Calculated properties

The reaction Ge-H* + InMe3 → Ge-InMe2* + CH4 (ligand exchange on a hydrogen-ended surface) on Ge(100)-(2×1), with one H on each dimer atom (1.28 nm² cell) was studied in r2SCAN+rVV10, where its bond distance of the new In-Ge bond in the product state equals 2.64 Å.